[r2SCAN ΔSCF on r2SCAN+rVV10 geometries] amorphous Al2O3 with 7.2 OH per nm², O atom (bonded to H and C, and to Al of the surface) of intact adsorbed BuOH, coverage 0.90 per nm² (remark: one small patch, and a learned potential made the glass; the surface is metastable, as it has a lower form): O 1s XPS peak position on a binding-energy scale zeroed at the adsorbate-free surface's vacuum level and calibrated with one measured line = 539.50 eV, O 1s BE shift from the substrate signal = 3.46 eV, initial-state contribution to the O 1s core-level shift relative to the substrate peak = 2.59 eV, final-state contribution to the O 1s core-level shift relative to the substrate peak = 0.87 eV
[r2SCAN] Σ51 (117)[1-10] symmetric tilt grain boundary in rock-salt HfN (remark: not checked against measurements; the cut leaves faces that lie above the crystal's plain ones; may depend on the cell's size): work of separation = 2.63 J/m²
[LDA on r2SCAN geometries] SiC (F-43m), (111) CTB, ortho-twin (remark: not checked against measurements): fault energy per unit area = -13.2 mJ/m²
[ωB97M-V/SMD//B3LYP-D4 with 12 explicit outer waters and a learned potential's vibrations] aqueous conversion of [Cu(CHN4)(H2O)4]⁺ (square pyramidal, doublet, ligand bound by 1 ring N) to [Cu(CHN4)(H2O)5]⁺ (octahedral, doublet, ligand bound by 1 ring N), balanced by liquid water; ligand, in any protonation state: tetrazolate (remark: not checked against measurements; unsure by about 10 kJ/mol): standard free energy change ΔG° at 25 °C = 7.0 kJ/mol
[HSE06 on r2SCAN geometries] amorphous In-Ga-Zn oxide (In:Ga:Zn = 1:4:1), O atom (bonded to 1 In and 2 Ga at 1.84 to 2.46 Å), defect-free, quenched sample 1 (remark: such values missed their lab check; a learned potential made the glass): ¹⁷O C_Q = -3.56 MHz
[detailed balance with unit sticking on rev-vdW-DF2] Co(Me-amd)2 adsorbed on Si-terminated CoSi2(111), Me-amd: N,N'-dimethylacetamidinate (remark: this method missed its lab check on binding energies): log10 of the desorption rate constant in s⁻¹ at 200 °C = -19.1, log10 of the desorption rate constant in s⁻¹ at 300 °C = -11.7, log10 of the desorption rate constant in s⁻¹ at 400 °C = -6.6
[scalar-relativistic PBE0] isolated system of one neutral titanium atom and one neutral rhodium atom, most stable electronic state found, E = 0 for the dissociated atoms (remark: not checked against measurements): interaction energy at a separation of 1.2 Å = 33.78 eV, interaction energy at a separation of 1.3 Å = 17.99 eV, interaction energy at a separation of 1.4 Å = 8.297 eV, interaction energy at a separation of 1.5 Å = 2.436 eV, interaction energy at a separation of 1.6 Å = -0.928 eV, interaction energy at a separation of 1.8 Å = -3.598 eV
[r2SCAN+rVV10] amorphous SiO2 with 4.1 OH per nm², reaction O-H* + RuO4 → O-RuO3(OH)* at a full inhibitor layer of octylphosphonic acid (bound by OctPO3H2 + OH* → PC8H18O3* + H2O; 4.1 per nm²), less one molecule per cell,, 1.45 nm² cell (remark: not checked against measurements; one patch of a glass that a learned potential made; the reference layer relaxed to a lower form; the slab has a lower form): final-state energy with products adsorbed, relative to reactants at infinite separation = 0.57 eV